DFT results

Task: estimate the r²SCAN result for Eu2Pt3Sn5 in #36.
Answer: electronic DOS at the Fermi energy 0.48 per eV per atom